Calculated properties

Li5Pd4 (#164) by DFT-r2SCAN → spin polarisation of the current, negative for the minority spin 0.0 %
rubidium germanium bromide (#33) by an optimally tuned hybrid (PBE-based) → tuned share of exact exchange at short range 44.3 %, spread of the Wannier function that it's tuned on 1.84 Å²
alpha-LiGaO2 (R-3m) by DFT-r2SCAN → density 5.13 g/cm³, energy above competing phases 38 meV/atom, cohesive energy 4.70 eV/atom [expt.: LiGaO2 (phase not stated): density 4187 kg/m³, or 4.187 g/cm³ (single crystal, orthorhombic 2mm)]
Na3Li9As4 (Pm-3m) by DFT-HSE06 → theoretical least direct gap 1.48 eV